First-principles data

MnCoZnGe in F-43m | DFT (r2SCAN) | atomic volume: 12.6 A^3/atom
Na3MnS4 in No. 114 | DFT (r2SCAN) | ρ_calc: 2.45 g/cm^3 | energy relative to the most stable decomposition products: 95 meV atom⁻¹ | E_coh: 3.26 eV atom⁻¹
CsNbCl3 in No. 194 | DFT (PBE) | enthalpy of formation: -1.44 eV atom⁻¹
HfZrN3 in No. 12 | PBEsol, Reuss's bound at 300 K | Reuss-averaged bulk modulus at 300 K (PBEsol): 207 GPa